DFT results

Within HSE06, Ce4CI2BrCl2 in C2/m, no. 12 is found to have a maximum magnitude of the atomic-sphere moment μ(Ce) of 1.03 μ_B.
Within HSE06, CsNaFe2Br8 (cesium sodium iron bromide) in P-1, no. 2 is found to have a maximum magnitude of the atomic-sphere moment μ(Fe) of 3.93 μ_B and a maximum magnitude of the atomic-sphere moment μ(Br) of 0.14 μ_B.
Within HSE06, NaMoP2O7 in P21/c, no. 14 is found to have a maximum magnitude of the atomic-sphere moment μ(Mo) of 1.72 μ_B.
RbNa2AgF8 (rubidium sodium silver fluoride) in P-1, no. 2 was studied in HSE06, where its maximum magnitude of the atomic-sphere moment μ(F) equals 0.48 μ_B and its maximum magnitude of the atomic-sphere moment μ(Ag) equals 0.38 μ_B.
La8MgN5 (lanthanum magnesium nitride) in C2/m, no. 12 was studied in HSE06, where its maximum magnitude of the atomic-sphere moment μ(Mg) equals 0.11 μ_B.
Within HSE06, CuNi4S8 (copper nickel sulfide) in F-43m, no. 216 is found to have a maximum magnitude of the atomic-sphere moment μ(Ni) of 0.61 μ_B and a maximum magnitude of the atomic-sphere moment μ(S) of 0.16 μ_B.
V9O17 in P1 was studied in HSE06, where its maximum magnitude of the atomic-sphere moment μ(V) equals 1.44 μ_B and its maximum magnitude of the atomic-sphere moment μ(O) equals 0.10 μ_B.
NaCu3F7 (sodium copper fluoride) in C2/c, no. 15 was studied in HSE06, where its maximum magnitude of the atomic-sphere moment μ(Cu) equals 0.82 μ_B.